DFT results

We ran PBEsol at r2SCAN's lattice on Nb on Hf's site next to interstitial N in monoclinic HfO2 (P21/c) (charge +2, C1 symmetry) and found that its ⟨d(N–O)⟩ over 2 O neighbors of the defect N is 1.456 Å.